{"formula": "Sn₄Si₃C", "sg": "P3m1", "xc": "DFT-PBEsol", "lowest optical phonon frequency at Γ (imaginary shown as negative) [cm^-1]": 41.85}
{"formula": "TiWC", "sg": "P31m", "xc": "DFT-r2SCAN", "E_form [eV per atom]": -0.55}
{"formula": "TiAu₄Zn₃", "sg": "P4/mmm", "xc": "optB86b-vdW", "density of electronic states g(E) within roughly 0.2 eV on either side of the Fermi level [states/eV per atom]": 0.519}
{"formula": "Zn₃Ga₂Se₆", "sg": "R3", "xc": "DFT-PBEsol", "lowest optical phonon frequency at Γ (imaginary shown as negative) [cm^-1]": 51.88}
{"formula": "Na₂BaP₂", "sg": "I4/mmm", "xc": "WC", "atomic volume [Å3/atom]": 24.5}
{"formula": "NiO₂", "sg": "P6₃mc", "case": "-1.5% biaxial strain in the (0001) plane", "xc": "rVV10", "remark": "doubtful: it relaxed to a cell whose proportions differ from the given one's by over 8%", "lowest optical phonon frequency at Γ (imaginary shown as negative) [cm^-1]": 35.03}
{"formula": "ordered ScP₀.₂₅As₀.₂₅Sb₀.₅", "sg": "P2/m", "xc": "WC", "density of electronic states g(E) within roughly 0.4 eV on either side of the Fermi level [states/eV per atom]": 0.246}
{"formula": "PbBi2SnO6", "sg": "R3", "xc": "DFT-r2SCAN", "remark": "without LO-TO splitting", "maximum zone-center phonon frequency (no LO-TO splitting) [cm^-1]": 574}
{"formula": "CaPdRhGe2", "sg": "I-4m2", "xc": "PET-OMat-S (machine-learned potential)", "remark": "without LO-TO splitting", "maximum zone-center phonon frequency (no LO-TO splitting) [cm^-1]": 225}
{"formula": "SrSiAsP", "sg": "I2₁2₁2₁", "xc": "PET-OMat-S (machine-learned potential)", "modulus of rigidity (Hill average) [GPa]": 21.12, "Hill-averaged Young's modulus [GPa]": 55.35, "highest phonon frequency at q = 0 for the cell used in the calculation [cm^-1]": 453.2, "SrSiAs₂–SrSiP₂ mixing energy (I4̄2d endmembers as reference) [meV/atom]": 7.500, "νH": 0.310, "longitudinal sound velocity vl (polycrystalline) [km s⁻¹]": 4.531}
{"formula": "MgLa₂HfO₆", "sg": "R3̄", "xc": "HSEsol", "lowest optical phonon frequency at Γ (imaginary shown as negative) [cm^-1]": -57.05}
{"formula": "Ba₃Sr₃P₃ICl₂", "sg": "Cm", "case": "-2.4% biaxial strain in the (001) plane", "xc": "DFT-PBEsol", "E_strained − E_unstrained [meV/atom]": 7.335, "average in-plane normal stress (+ tensile, − compressive) [GPa]": -1.507}